First-principles data

| Formula | Symmetry | Functional | Voigt–Reuss–Hill shear modulus [GPa] | Aggregate Young's modulus Y (VRH) [GPa] | Total energy with respect to the P3m1 structure [meV per atom] |
|---|---|---|---|---|---|
| wurtzite GeSi | P63mc | Tersoff (force field) | 56.95 | 140.1 | -0.57 |